Calculated properties

Compound & Case & Functional & O-H bond length within the adsorbate [Å] \\
\hline
CH2CH2OH on Ru(0001) with 2.9 preadsorbed PF3 per nm² & 1.02 nm² of surface per periodic cell & rev-vdW-DF2 & 0.98 \\